Calculated properties

delta-Al₃Ni₂ in P3̄m1, trigonal, Cr substituting for Ni, 1 in 12 / DFT-r2SCAN / N(E) within ~0.4 eV of E_F 0.288 states/eV per atom / spin polarization around the Fermi energy -1.51 % / net μ_spin per cell 3.587 μB / largest atomic spin magnetic moment 3.247 μB
Ti5Ta in P-62m / DFT-HSE06 / N(E) within ~0.4 eV of E_F 0.967 states/eV per atom
V₅Ga₂Si in I4/mcm, tetragonal, Al substituting for Ga, 25% Al / DFT (LDA) / N(E) within ~0.4 eV of E_F 0.645 states/eV per atom
barium dysprosium niobate (Ba₂DyNbO₆) in Fm3̄m, cubic, Mo substituting for Nb, 1 in 4 / DFT-PBEsol (remark: doubtful: the cells may be in different spin or electronic states, so their differences needn't come from the stated change) / N(E) within ~0.4 eV of E_F 0.529 states/eV per atom / largest atomic spin magnetic moment 4.817 μB